We ran r2SCAN on monoclinic C₃H₉ClSi (P2₁/m) (strained +3.6% in shear between [001] and [010]) and found that its CBM effective mass is 0.54 m_0.